Simulation summary

Crystal; System; Theory; Remark; Adsorption energy before reaction (negative if bound) [eV]; Reaction energy (from the separated reactants to the product) [eV]
clean Si(001)-(2×1); reaction AsH3(g) → AsH2* + H* (dissociative adsorption) at the two atoms of one dimer (bare Si and bare Si), A = 2.36 nm² per surface cell; rev-vdW-DF2//r2SCAN+rVV10; not checked against measurements; -0.85; -2.29